FeVO3 [P-1] by r2SCAN+U -> formation energy -2.1 eV/atom